Calculated properties

1. Ag<sub>2</sub>Cu<sub>2</sub>In(10-11) slab (space group R-3m, no. 166), 10.0 Å film: DFT-PBEsol work function Φ 4.12 eV